{"formula": "Ga-doped layered hexagonal Al0.75Sc0.25N (16.7% of cation sites, layers held flat)", "case": "in-plane lattice fixed to that of wurtzite (0001) at -3% biaxial strain, one Al28Sc12Ga8N48 special quasirandom structure", "xc": "HSE06 on r²SCAN+rVV10 geometries", "remark": "not checked against measurements", "ΔE vs. wurtzite film [meV per formula unit]": 566.7}
{"formula": "magnesium and tantalum co-doped AlN, hexagonal BN-like polymorph with planarity enforced, 16.7% and 8.33% of cation sites respectively", "case": "in-plane lattice fixed to that of wurtzite (0001) at +1% biaxial strain, one Al36Mg8Ta4N48 special quasirandom structure", "xc": "HSE06 on r²SCAN+rVV10 geometries", "remark": "not checked against measurements", "ΔE vs. wurtzite film [meV per formula unit]": 248.4}
{"formula": "layered hexagonal (held flat) GaN with B on 4.17% of the cation sites", "case": "clamped to the wurtzite phase's (0001) plane at 0% biaxial strain, one quasi-random Ga46B2N48 cell", "xc": "r²SCAN+rVV10", "remark": "not checked against measurements", "ΔE vs. wurtzite film [meV per formula unit]": 538.9}
{"formula": "h-BN-like layered hexagonal AlN (layers held flat)", "case": "epitaxially strained to the (0001) plane of the wurtzite phase at -1% biaxial strain", "xc": "DFT-r2SCAN", "remark": "not checked against measurements", "ΔE vs. wurtzite film [meV per formula unit]": 522.8}
{"formula": "La-doped layered hexagonal Al0.67Sc0.33N (16.7% of cation sites, layers held flat)", "case": "in-plane lattice fixed to that of wurtzite (0001) at +2% biaxial strain, one Al24Sc16La8N48 special quasirandom structure", "xc": "DFT-r2SCAN", "remark": "not checked against measurements", "ΔE vs. wurtzite film [meV per formula unit]": 182.8}
{"formula": "Sc-doped layered hexagonal AlN (8.33% of cation sites, layers held flat)", "case": "in-plane lattice fixed to that of wurtzite (0001) at 0% biaxial strain, one Al44Sc4N48 special quasirandom structure", "xc": "HSE06 on r²SCAN+rVV10 geometries", "remark": "not checked against measurements", "ΔE vs. wurtzite film [meV per formula unit]": 375.8}
{"formula": "Y-doped layered hexagonal GaN (8.33% of cation sites, layers held flat)", "case": "in-plane lattice fixed to that of wurtzite (0001) at -1% biaxial strain, one Ga44Y4N48 special quasirandom structure", "xc": "DFT-PBEsol", "remark": "not checked against measurements", "ΔE vs. wurtzite film [meV per formula unit]": 525.3}
{"formula": "Y-doped layered hexagonal GaN (33.3% of cation sites, layers held flat)", "case": "in-plane lattice fixed to that of wurtzite (0001) at +3% biaxial strain, one Ga32Y16N48 special quasirandom structure", "xc": "DFT (LDA)", "remark": "not checked against measurements", "ΔE vs. wurtzite film [meV per formula unit]": 207.9}
{"formula": "B-doped layered hexagonal Al0.67Sc0.33N (16.7% of cation sites, layers held flat)", "case": "in-plane lattice fixed to that of wurtzite (0001) at -2% biaxial strain, one Al24Sc16B8N48 special quasirandom structure", "xc": "DFT-PBEsol", "remark": "not checked against measurements", "ΔE vs. wurtzite film [meV per formula unit]": 221.8}
{"formula": "h-BN-like layered hexagonal GaN (layers held flat)", "case": "epitaxially strained to the (0001) plane of the wurtzite phase at +1% biaxial strain", "xc": "DFT (LDA)", "remark": "not checked against measurements", "ΔE vs. wurtzite film [meV per formula unit]": 534.3}
{"formula": "layered hexagonal (held flat) ZnO with Mg on 16.7% of the cation sites", "case": "clamped to the wurtzite phase's (0001) plane at 0% biaxial strain, one quasi-random Zn40Mg8O48 cell", "xc": "DFT-r2SCAN", "remark": "not checked against measurements", "ΔE vs. wurtzite film [meV per formula unit]": 225.6}
{"formula": "layered hexagonal (held flat) AlN with Sc on 33.3% of the cation sites", "case": "clamped to the wurtzite phase's (0001) plane at +1% biaxial strain, one quasi-random Al32Sc16N48 cell", "xc": "DFT-r2SCAN", "remark": "not checked against measurements", "ΔE vs. wurtzite film [meV per formula unit]": 178.9}
{"formula": "B-doped layered hexagonal GaN (16.7% of cation sites, layers held flat)", "case": "in-plane lattice fixed to that of wurtzite (0001) at -2% biaxial strain, one Ga40B8N48 special quasirandom structure", "xc": "HSE06 on r²SCAN+rVV10 geometries", "remark": "not checked against measurements", "ΔE vs. wurtzite film [meV per formula unit]": 427.7}
{"formula": "layered hexagonal (held flat) GaN with Lu on 16.7% of the cation sites", "case": "clamped to the wurtzite phase's (0001) plane at 0% biaxial strain, one quasi-random Ga40Lu8N48 cell", "xc": "r²SCAN+rVV10", "remark": "not checked against measurements", "ΔE vs. wurtzite film [meV per formula unit]": 455.3}
{"formula": "B-doped layered hexagonal Al0.75Sc0.25N (8.33% of cation sites, layers held flat)", "case": "in-plane lattice fixed to that of wurtzite (0001) at -1% biaxial strain, one Al32Sc12B4N48 special quasirandom structure", "xc": "HSE06 on r²SCAN+rVV10 geometries", "remark": "not checked against measurements", "ΔE vs. wurtzite film [meV per formula unit]": 246.4}
{"formula": "In-doped layered hexagonal AlN (8.33% of cation sites, layers held flat)", "case": "in-plane lattice fixed to that of wurtzite (0001) at -2% biaxial strain, one Al44In4N48 special quasirandom structure", "xc": "DFT (LDA)", "remark": "not checked against measurements", "ΔE vs. wurtzite film [meV per formula unit]": 622.9}